Calculated properties

At the HSE06 level, ScGeTaO6 [#102] shows a calculated lowest direct band-gap energy E_dir of 4.089 eV. At the rVV10 level, a Mo dopant on a Sn site in SnSb2Te4 [#166] (1 in 4) (remark: doubtful) shows a substitutional energy of 2.12 eV.